DFT results

Calculations on RbTlNiCl6 (#149) with r2SCAN+U+rVV10 shifted to the HSE06 gap yield a direct-transition absorption onset at α = 1 × 10⁴ cm⁻¹ of 3.80 eV, a theoretical offset of the absorption onset above the band gap of 0.31 eV, a direct-transition absorption onset at α = 10 × 10⁴ cm⁻¹ of 4.07 eV, an absorption coefficient at 589 nm from direct transitions of 0.00 per μm and an ideal solar cell efficiency η (thickness L = 0.5 μm, direct absorption) of 0.4 %.
With r2SCAN+rVV10, we obtain for RbCeMgTe3 (#63) a size of the spin moment per cerium atom with spin-orbit interaction included of 1.04 Bohr magnetons.
Calculations on Rb2Cd(SeO3)2 (R-3m) with r²SCAN yield an EFG tensor eigenvalue Vzz for Rb of -1.04 ×10²¹ V/m², an asymmetry parameter η of the Rb EFG tensor of 0.00, a magnitude of the Rb quadrupole coupling constant of 3.36 MHz, a Rb NQR frequency ν_NQR (highest line) of 1.68 MHz, an EFG tensor eigenvalue Vzz for Cd of -2.14 ×10²¹ V/m² and an asymmetry parameter η of the Cd EFG tensor of 0.00.
With r²SCAN, we obtain for Y3PbC (Pm-3m) a CIELAB lightness of 73, an a* (CIELAB colour) of 0.00, a CIELAB yellow-blue coordinate b* of 7 and a CIELAB chroma of 7.